Computed values

Q: What does DFT (PBE) give for L10 VIr (space group P4/mmm) (+1.5% biaxial strain in the (001) plane) (remark: without LO-TO splitting)?
A: The ω_max(Γ) is 223 cm^-1.

Q: What does r2SCAN meta-GGA give for Ge6SiC5 (space group Cm) (at 12 GPa)?
A: The density of states N(E) averaged over approximately E_F ± 0.4 eV is 0.161 states/eV per atom.

Task: estimate the DFT-LDA result for Zn₆S₃SeTe₂ (space group P3m1).
Answer: enthalpy of formation -0.6 eV/atom

Task: estimate the PET-OMat-S (machine-learned potential) result for Zr2Ti2Si3Ge (space group Pm) (+2.4% biaxial strain in the (100) plane, other dimensions held).
Answer: ΔE vs. the undeformed cell 17.84 meV atom⁻¹ and average in-plane stress (tensile positive) 6.762 GPa

Q: What does r2SCAN+D4 give for ordered In₀.₅Ga₀.₅S₀.₂₅Se₀.₇₅ (space group P3m1) (-3% strain applied along the [112̄0] axis)?
A: The theoretical direct band gap is 1.041 eV.

Q: What does DFT (PBEsol) give for strontium indium germanide (SrInGe) (space group Pnma) (+3% strain applied along the [100] axis)?
A: The volume is 27 Å³ per atom.

Task: estimate the DFT (PBEsol) result for ordered Mg₀.₂₅Zn₀.₇₅O (space group Pmm2) (biaxial ε_∥ = -3%, (001) plane).
Answer: cell length a 3.138 Å, b-axis length 6.258 Å, lattice constant c 4.740 Å, ρ 5.073 g cm⁻³, average nearest-neighbour interatomic distance 1.960 Å and minimum first-shell coordination distance d_min of O 1.949 Å

Q: What does DFT (PBE) give for calcium lutetium aluminum germanide (CaLuAl₄Ge₄) (space group P2/m)?
A: The mean bond length between the Ca site and its 12 nearest neighbours is 3.237 Å.

Q: What does DFT (PBEsol) give for LiZrPt2 (space group Fm-3m) (at 4 GPa)?
A: The volume is 16 Å³ per atom.

Task: estimate the DFT (PBE) result for ordered Zr₀.₇₅Ti₀.₂₅N (space group P4/mmm) (biaxial ε_∥ = -0.75%, (001) plane).
Answer: frequency of the lowest Γ-point optical mode (negative values denote imaginary frequencies) 138.4 cm^-1

Task: estimate the DFT (PBEsol) result for ordered Tl₂CTe₀.₅Se₀.₅ (space group R3m).
Answer: enthalpy of formation 0.9 eV/atom

Q: What does BLYP give for SrHfSi₃O₉ (space group P6̄c2)?
A: The effective mass of electrons is 0.49 m_e.